First-principles data

We ran the study of a defect in DD-RSH-CAM (with r2SCAN+rVV10's lattice and size correction) on a boron dopant on a carbon site in T2-MgAl2C2 and found that its DD-RSH-CAM donor transition level below the conduction band minimum is 2.40 eV, its DD-RSH-CAM acceptor transition level of the defect relative to the valence band maximum is 0.58 eV and its depth of the deepest CTL from the closest band edge (DD-RSH-CAM functional) is 0.58 eV.